Calculated properties

- diamond cubic Si (Fd-3m), Ga on Si's site next to In on Si's site, charge 0, atom: Si with 3 Si at 2.32 to 2.36 Å and 1 In at 2.51 Å, 2.5 Å from the defect: PBEsol ΔSCF on r2SCAN geometries (remark: such values missed their lab check; one k-point can split like atoms by about 0.3 eV; the frozen core may make Si's shifts 10 to 20% too large) Si 2p core-level shift relative to the perfect crystal -0.37 eV
- SiO2 on Si(111), Si atom (bonded to 3 Si at 2.36 to 2.37 Å; 0.0 Å from the defect's centre; 0.4 Å into the Si from the interface) at a Si dangling bond (backed by three Si, a centre of the Pb family) (charge -1; 0.4 Å into the Si from the interface) in a stack: HSE06 ΔSCF (remark: atoms' shifts narrowly missed their lab check; one small model of the interface; the frozen core made Si's shifts 12% too large in test molecules) Si 2p chemical shift relative to the same atom in the absence of the defect -1.53 eV
- SiO₂ on the basal planes of 4H-SiC, Si atom (bonded to 4 C at 1.84 to 1.89 Å; 1.8 Å from the defect's centre; 1.4 Å into the 4H-SiC from the interface at the C face (000-1) of 4H-SiC) at a C dangling bond (backed by three Si) (charge 0; spin moment 1 μB; 0.9 Å into the 4H-SiC from the interface at the C face (000-1) of 4H-SiC) in a stack: r2SCAN ΔSCF on HSE06 geometries (remark: atoms' shifts narrowly missed their lab check; one small model of the interface; the mean of any spin-split line; the frozen core made Si's shifts 12% too large in test molecules) Si 2p chemical shift relative to the same atom in the absence of the defect -0.03 eV